Task: estimate the GGA-PBEsol result for triclinic SnSi2S2O4 (P1) (remark: doubtful: the cell and its end members may not have kept one structure).
Answer: E_mix (ref. SnSi2O6 and SnSi2S6, both C2) -43.01 meV per atom